DFT results

compound & space group & system & functional & remark & result \\
\hline
aqueous conversion of [Zn(C2H7NO)(OH)(H2O)]⁺ (distorted tetrahedral, singlet, ligand bound by 1 alcohol OH and 1 amine N, protonated at coordinated alcohol O) to [Zn(C2H7NO)(OH)(H2O)2]⁺ (tetrahedral, singlet, ligand bound by 1 amine N, protonated at alcohol O) & - & balanced by liquid water; ligand, in any protonation state: ethanolamine & PBE0-D3(BJ)/SMD//B3LYP-D4 with no outer waters & not checked against measurements & standard Gibbs energy change (ΔG°, 25 °C) 9.3 kJ/mol \\
zinc-blende AlAs & F-43m & Cl on As's site, with the pure elements as reservoirs & r2SCAN with HSE06 band edges & not checked against measurements & defect formation enthalpy with the Fermi energy at midgap 0.94 eV; ground-state defect charge for E$_{F}$ − E$_{V}$ = E$_{g}$/2 2 e \\